DFT results

| crystal | space group | system | method | remark | ΔHf [eV/atom] | observed |
|---|---|---|---|---|---|---|
| tetragonal Al₂Co₄TaTi | P4/mmm | (1+1) SL | PET-OMat-S (machine-learned potential) | - | -0.46 | - |
| tetragonal CoFeNi | I4mm | - | DFT (PBEsol) | - | 0.01 | - |
| HfIn | Pnma | - | PET-OMAD-S (machine-learned potential) | - | -0.06 | - |
| rhombohedral MoSeTe | R3m | - | PBE+D3(BJ) | - | -0.45 | - |
| monoclinic NbSc₂Si₄V | Pm | (1+1) SL | DFT (PBEsol) | doubtful: it includes the strain energy of another functional's geometry | -0.72 | - |
| tetragonal AuNiZn₂ | P4/mmm | - | MACE-MPA-0 (machine-learned potential) | - | -0.20 | - |
| In2AlN3 | P3m1 | - | PET-OMAD-S+D3(BJ) (machine-learned potential) | - | -0.46 | - |
| orthorhombic FeSb₂ | Pnnm | - | PET-OMat-S (machine-learned potential) | - | -0.03 | formation enthalpy = -15.1 kJ/mol, or -0.0522 eV/atom (298 K) |
| orthorhombic CsHf₂LaO₆ | Amm2 | - | MACE-MPA-0+D3(BJ) (machine-learned potential) | - | -3.46 | - |
| monoclinic C₂N₂Nb₂TaV | Pm | (2+2) SL | DFT (PBEsol) | - | -0.77 | - |
| trigonal HgSSeZn | P3m1 | - | DFT (PBEsol) | - | -0.43 | - |
| trigonal FeHgSb₂ | P3̄m1 | - | PET-OMat-S (machine-learned potential) | - | 0.15 | - |